Computed values

compound & symmetry & method & result \\
\hline
cubic Y$_6$HfS$_8$ & Fm$\bar{3}$m & DFT-r2SCAN & nearest neighbours (Hf–S) 2.65 Å; nearest neighbours (Y–S) 2.74 Å \\
rhombohedral UGeCl$_6$ & R$\bar{3}$ & r²SCAN+U & nearest neighbours (U–Cl) 2.64 Å; nearest neighbours (Ge–Cl) 2.66 Å \\
trigonal LiAgPuCl$_6$ & P$\bar{3}$1c & r²SCAN+rVV10 & nearest neighbours (Li–Cl) 2.55 Å; nearest neighbours (Pu–Cl) 2.61 Å; nearest neighbours (Ag–Cl) 2.72 Å \\
CsSnI$_2$Br perovskite & P4/mmm & r²SCAN+rVV10 & nearest neighbours (Sn–Br) 2.88 Å; nearest neighbours (Sn–I) 3.09 Å; nearest neighbours (Cs–I) 4.22 Å \\
tetragonal Sc$_2$MgCoC & P4/mmm & DFT-r2SCAN & nearest neighbours (Co–C) 1.83 Å; nearest neighbours (Sc–C) 2.33 Å; nearest neighbours (Sc–Mg) 2.97 Å \\
Rb2HgBr & Cmcm & r²SCAN+rVV10 & nearest neighbours (Hg–Hg) 2.95 Å; nearest neighbours (Rb–Br) 3.38 Å \\
monoclinic Mg$_2$RhAu$_3$ & Pm & DFT-r2SCAN & nearest neighbours (Mg–Au) 2.74 Å; nearest neighbours (Mg–Rh) 2.78 Å; nearest neighbours (Rh–Au) 2.81 Å \\
monoclinic Li$_3$Er$_2$YSe$_6$ & C2/m & DFT-r2SCAN & nearest neighbours (Li–Se) 2.82 Å; nearest neighbours (Er–Se) 2.83 Å; nearest neighbours (Y–Se) 2.85 Å \\